PBE gives TiRuIr2O8 (space group Cmm2) a length of lattice vector a of 6.454 angstrom, a unit-cell edge length b of 6.494 angstrom and a lattice parameter c of 6.223 angstrom. PBE gives ScNbC₂ (space group R-3m) (-0.5% in-plane biaxial strain, (0001)-oriented (pseudocubic {111})) a length of lattice vector a of 3.186 angstrom and a lattice parameter c of 15.96 angstrom.